Calculated properties

With MACE-MPA-0 (machine-learned potential), we obtain for MnFeGe₄ in #97 a bulk modulus of 90 GPa. With DFT (PBE), we obtain for the (110) CaV₂O₆ surface in #12 (13.8 Å thick layer) an electron affinity of 4.76 eV.